Hf6Nb2Mn11 (R-3m), u: 5.7, double counting: fixed, bands: r2scan, kelvin: 600 by r²SCAN+DMFT at 600 K with U = 5.7 eV and a fixed double counting, paramagnetic -> paramagnet's gap by DMFT 0.0 eV, paramagnet's largest lasting local moment along one axis by DMFT 1.04 μB, largest instantaneous local moment along one axis by DMFT 2.31 μB
NiPt₂Zn (P4/mmm), double counting: fixed, kelvin: 600 by PBEsol+DMFT at 600 K with a fixed double counting, paramagnetic -> paramagnet's gap by DMFT 0.0 eV, mass enhancement by DMFT 1.60, electronic heat capacity coefficient γ by DMFT, per formula unit 16.4 mJ/(mol K²), paramagnet's largest lasting local moment along one axis by DMFT 0.30 μB, largest instantaneous local moment along one axis by DMFT 1.04 μB
Th₂TcMn₃ (R3̄m), double counting: fixed, kelvin: 600 by PBEsol+DMFT at 600 K with a fixed double counting, paramagnetic -> paramagnet's gap by DMFT 0.0 eV, paramagnet's largest lasting local moment along one axis by DMFT 3.00 μB, largest instantaneous local moment along one axis by DMFT 3.31 μB
MgMnN₂ (Pnma), double counting: following, bands: r2scan, kelvin: 600 by r²SCAN+DMFT at 600 K, paramagnetic -> paramagnet's gap by DMFT 0.0 eV, lasting local moment by DMFT 2.64 μB, instantaneous local moment by DMFT 3 μB
Co₅Ni₃ (Im3̄m), double counting: fixed, bands: pbesol, kelvin: 600 by PBEsol+DMFT at 600 K with a fixed double counting, paramagnetic -> paramagnet's gap by DMFT 0.0 eV, mass enhancement by DMFT 3.62, electronic heat capacity coefficient γ by DMFT, per formula unit 275.3 mJ/(mol K²), paramagnet's largest lasting local moment along one axis by DMFT 1.30 μB, largest instantaneous local moment along one axis by DMFT 1.76 μB
Pd2NiIn (Fm-3m), j: 0.1, double counting: fixed, kelvin: 600 by PBEsol+DMFT at 600 K with J = 0.1 eV and a fixed double counting, paramagnetic -> paramagnet's gap by DMFT 0.0 eV, mass enhancement by DMFT 2.10, electronic heat capacity coefficient γ by DMFT, per formula unit 9.3 mJ/(mol K²), paramagnet's largest lasting local moment along one axis by DMFT 0.40 μB, largest instantaneous local moment along one axis by DMFT 1.00 μB
Sr₄Tc₅O₁₅ (R3̄m), double counting: following, bands: r2scan, kelvin: 600 by r²SCAN+DMFT at 600 K, paramagnetic -> paramagnet's gap by DMFT 0.0 eV, lasting local moment by DMFT 2.01 μB, instantaneous local moment by DMFT 2.44 μB
CsTi3Bi3 (Immm), double counting: fixed, bands: pbesol, kelvin: 600 by PBEsol+DMFT at 600 K with a fixed double counting, paramagnetic -> paramagnet's gap by DMFT 0.0 eV, mass enhancement by DMFT 1.73, electronic heat capacity coefficient γ by DMFT, per formula unit 57.5 mJ/(mol K²), paramagnet's largest lasting local moment along one axis by DMFT 0.89 μB, largest instantaneous local moment along one axis by DMFT 1.80 μB
Cr₉Te (P4/nmm), double counting: fixed, bands: r2scan, kelvin: 600 by r²SCAN+DMFT at 600 K with a fixed double counting, paramagnetic -> paramagnet's gap by DMFT 0.0 eV, paramagnet's largest lasting local moment along one axis by DMFT 1.46 μB, largest instantaneous local moment along one axis by DMFT 2.54 μB
Sr₄Ti₃VN₈ (P4mm), u: 4.9, double counting: fixed, bands: pbesol, kelvin: 600 by PBEsol+DMFT at 600 K with U = 4.9 eV and a fixed double counting, paramagnetic -> paramagnet's gap by DMFT 0.0 eV, mass enhancement by DMFT 2.13, electronic heat capacity coefficient γ by DMFT, per formula unit 11.3 mJ/(mol K²), paramagnet's largest lasting local moment along one axis by DMFT 0.62 μB, largest instantaneous local moment along one axis by DMFT 1.68 μB
Fe₃PdSb₄ (P6₃/mmc), double counting: fixed, kelvin: 600 by PBEsol+DMFT at 600 K with a fixed double counting, paramagnetic -> paramagnet's gap by DMFT 0.0 eV, mass enhancement by DMFT 3.38, electronic heat capacity coefficient γ by DMFT, per formula unit 133.6 mJ/(mol K²), paramagnet's largest lasting local moment along one axis by DMFT 1.44 μB, largest instantaneous local moment along one axis by DMFT 2.17 μB
Tl₃Cu₈Co₂S₈ (I4/mmm), double counting: fixed, bands: r2scan, kelvin: 600 by r²SCAN+DMFT at 600 K with a fixed double counting, paramagnetic -> paramagnet's gap by DMFT 0.0 eV, paramagnet's largest lasting local moment along one axis by DMFT 0.71 μB, largest instantaneous local moment along one axis by DMFT 1.63 μB
Mn₄NH₃ (Pm3̄m), double counting: fixed, bands: pbesol, kelvin: 600 by PBEsol+DMFT at 600 K with no U on the anions and a fixed double counting, paramagnetic -> paramagnet's gap by DMFT 0.0 eV, paramagnet's largest lasting local moment along one axis by DMFT 3.25 μB, largest instantaneous local moment along one axis by DMFT 3.47 μB
Fe3Ni2N (C2/m), double counting: fixed, bands: pbesol, kelvin: 600 by PBEsol+DMFT at 600 K with a fixed double counting, paramagnetic -> paramagnet's gap by DMFT 0.0 eV, paramagnet's largest lasting local moment along one axis by DMFT 2.16 μB, largest instantaneous local moment along one axis by DMFT 2.57 μB
MnAg₂Au₂ (C2/m), double counting: following, bands: r2scan, kelvin: 600 by r²SCAN+DMFT at 600 K, paramagnetic -> paramagnet's gap by DMFT 0.0 eV, paramagnet's largest lasting local moment along one axis by DMFT 4.60 μB, largest instantaneous local moment along one axis by DMFT 4.65 μB
Ni₂Pd₅Cu₄Au (P4/mmm), double counting: fixed, bands: r2scan, kelvin: 600 by r²SCAN+DMFT at 600 K with a fixed double counting, paramagnetic -> paramagnet's gap by DMFT 0.0 eV
Cr₂IrO₆ (P4₂/mnm), double counting: following, bands: pbesol, kelvin: 600 by PBEsol+DMFT at 600 K, paramagnetic -> paramagnet's gap by DMFT 0.0 eV, lasting local moment by DMFT 2.67 μB, instantaneous local moment by DMFT 2.92 μB
YMgCo2 (P2/m), double counting: fixed, bands: pbesol, kelvin: 600 by PBEsol+DMFT at 600 K with a fixed double counting, paramagnetic -> paramagnet's gap by DMFT 0.0 eV, mass enhancement by DMFT 2.18, electronic heat capacity coefficient γ by DMFT, per formula unit 58.9 mJ/(mol K²), paramagnet's largest lasting local moment along one axis by DMFT 0.83 μB, largest instantaneous local moment along one axis by DMFT 1.59 μB
In₃WO₆ (R3̄), double counting: following, kelvin: 600 by r²SCAN+DMFT at 600 K, paramagnetic -> paramagnet's gap by DMFT 0.0 eV, largest instantaneous local moment along one axis by DMFT 2.74 μB
V₆NiSn (Pm3̄), double counting: fixed, bands: r2scan, kelvin: 600 by r²SCAN+DMFT at 600 K with a fixed double counting, paramagnetic -> paramagnet's gap by DMFT 0.0 eV, mass enhancement by DMFT 1.37, electronic heat capacity coefficient γ by DMFT, per formula unit 47.8 mJ/(mol K²), paramagnet's largest lasting local moment along one axis by DMFT 0.37 μB, largest instantaneous local moment along one axis by DMFT 1.89 μB
Mn₃GaC (Pm3̄m), double counting: fixed, bands: r2scan, kelvin: 600 by r²SCAN+DMFT at 600 K with a fixed double counting, paramagnetic -> paramagnet's gap by DMFT 0.0 eV, instantaneous local moment by DMFT 2.76 μB
Co₃Si₅ (C2/m) by r²SCAN+DMFT at 600 K with a fixed double counting, paramagnetic -> paramagnet's gap by DMFT 0.0 eV, mass enhancement by DMFT 1.10, electronic heat capacity coefficient γ by DMFT, per formula unit 4.0 mJ/(mol K²), largest instantaneous local moment along one axis by DMFT 1.28 μB, paramagnet's largest lasting local moment along one axis by DMFT 0.07 μB
YMnFeB2 (I-4m2), double counting: fixed, bands: pbesol, kelvin: 600 by PBEsol+DMFT at 600 K with a fixed double counting, paramagnetic -> paramagnet's gap by DMFT 0.0 eV, mass enhancement by DMFT 2.23, electronic heat capacity coefficient γ by DMFT, per formula unit 39.0 mJ/(mol K²), paramagnet's largest lasting local moment along one axis by DMFT 1.23 μB, largest instantaneous local moment along one axis by DMFT 2.25 μB
NbCr₃C₃ (R3m), double counting: fixed, bands: pbesol, kelvin: 600 by PBEsol+DMFT at 600 K with a fixed double counting, paramagnetic -> paramagnet's gap by DMFT 0.0 eV, mass enhancement by DMFT 2.05, electronic heat capacity coefficient γ by DMFT, per formula unit 34.1 mJ/(mol K²), paramagnet's largest lasting local moment along one axis by DMFT 1.17 μB, largest instantaneous local moment along one axis by DMFT 2.22 μB
Pd5Te (C2/m) by PBEsol+DMFT at 600 K with a fixed double counting, paramagnetic -> paramagnet's gap by DMFT 0.0 eV, mass enhancement by DMFT 1.07, electronic heat capacity coefficient γ by DMFT, per formula unit 7.2 mJ/(mol K²), largest instantaneous local moment along one axis by DMFT 0.66 μB, paramagnet's largest lasting local moment along one axis by DMFT 0.03 μB; vs observed: Pd5Te (phase not stated): band gap 0 eV (a metal, no gap)
Co₃Ni (Pm3̄m), double counting: fixed, bands: r2scan, kelvin: 600 by r²SCAN+DMFT at 600 K with a fixed double counting, paramagnetic -> paramagnet's gap by DMFT 0.0 eV, paramagnet's largest lasting local moment along one axis by DMFT 0.71 μB
V3CrFe2 (P-3m1), double counting: fixed, bands: pbesol, kelvin: 600 by PBEsol+DMFT at 600 K with a fixed double counting, paramagnetic -> paramagnet's gap by DMFT 0.0 eV, mass enhancement by DMFT 1.65, electronic heat capacity coefficient γ by DMFT, per formula unit 37.4 mJ/(mol K²), paramagnet's largest lasting local moment along one axis by DMFT 0.59 μB, largest instantaneous local moment along one axis by DMFT 1.93 μB
MnV₁₁N₆H₂ (Pm), double counting: following, bands: r2scan, kelvin: 600 by r²SCAN+DMFT at 600 K, paramagnetic -> paramagnet's gap by DMFT 0.0 eV
MgCo₂Sn (Fm3̄m), double counting: fixed, bands: pbesol, kelvin: 600 by PBEsol+DMFT at 600 K with a fixed double counting, paramagnetic -> paramagnet's gap by DMFT 0.0 eV, mass enhancement by DMFT 1.73, electronic heat capacity coefficient γ by DMFT, per formula unit 10.9 mJ/(mol K²), paramagnet's largest lasting local moment along one axis by DMFT 0.31 μB, largest instantaneous local moment along one axis by DMFT 1.37 μB
La8MgCo6 (R-3), double counting: fixed, kelvin: 600 by PBEsol+DMFT at 600 K with a fixed double counting, paramagnetic -> paramagnet's gap by DMFT 0.0 eV, mass enhancement by DMFT 1.20, electronic heat capacity coefficient γ by DMFT, per formula unit 46.4 mJ/(mol K²), paramagnet's largest lasting local moment along one axis by DMFT 0.20 μB, largest instantaneous local moment along one axis by DMFT 1.45 μB
Mo₃MnC₂ (Pc), double counting: fixed, bands: r2scan, kelvin: 600 by r²SCAN+DMFT at 600 K with a fixed double counting, paramagnetic -> paramagnet's gap by DMFT 0.0 eV, lasting local moment by DMFT 1.72 μB, instantaneous local moment by DMFT 2.57 μB
La₄FeCo₂NiSi₄ (P4̄2m), double counting: fixed, kelvin: 600 by PBEsol+DMFT at 600 K with a fixed double counting, paramagnetic -> paramagnet's gap by DMFT 0.0 eV, mass enhancement by DMFT 1.30, electronic heat capacity coefficient γ by DMFT, per formula unit 14.9 mJ/(mol K²), paramagnet's largest lasting local moment along one axis by DMFT 0.30 μB, largest instantaneous local moment along one axis by DMFT 1.78 μB